Computed values

p-OSG (SiCOH) with 2 CH3 per 3 Si (cell composition Si₂₇C₁₈O₄₅H₅₄), reaction Si-CH3 + NH3 → Si-NH2 + CH4 of one molecule with one Si-CH3 bond, at one 1.84 Å bond picked for a low transition state and for a low product, with the attacked Si bonded to 3 O and 1 C, and the leaving C to 3 H and 1 Si at angles of 111°, 111° and 111° to the bond, with the molecule beside it, before it reacts | r2SCAN+rVV10 (remark: the glass is a bond-switching model) | leaving-group distance d(Si–C_lg) at the attacked Si: 1.84 angstrom | Si–N distance (attacked atom to the molecule's N): 4.05 angstrom | interatomic distance between the reacting molecule's N and the migrating H: 1.02 angstrom | leaving C–transferred H separation: 3.29 angstrom
amorphous SiCN:H with a hydrogen content of 39 at.% (simulation cell Si₃₆N₂₂C₂₈H₅₄), reaction Si-CH3 + HF → Si-F + CH4 of one molecule with one Si-CH3 bond, at one 1.87 Å bond picked as typical, with the attacked Si bonded to 1 H and 3 C, and the leaving C to 3 H and 1 Si at angles of 105°, 113° and 114° to the bond, with the molecule beside it, before it reacts | r2SCAN+rVV10 (remark: the glass is a bond-switching model) | leaving-group distance d(Si–C_lg) at the attacked Si: 1.87 angstrom | Si–F distance (attacked atom to the molecule's F): 5.45 angstrom | interatomic distance between the reacting molecule's F and the migrating H: 0.99 angstrom | leaving C–transferred H separation: 5.18 angstrom